one-shot HSE06 on r2SCAN+rVV10 orbitals and geometries run on a free-standing (101) film of 6 cation layers cut from rutile (P42/mnm) GeO2, 2×1 cell, with 1 × (O replaced by 2 Cl) on each face per 46 Å² cell (remark: not checked against measurements; the k-mesh can miss a band edge) finished: ionisation energy (face with the higher vacuum level) = 8.79 eV, ionisation energy (face with the lower vacuum level) = 8.75 eV, electron affinity (face with the higher vacuum level) = 5.58 eV, electron affinity (face with the lower vacuum level) = 5.54 eV, calculated band gap (counting any surface states) = 3.2 eV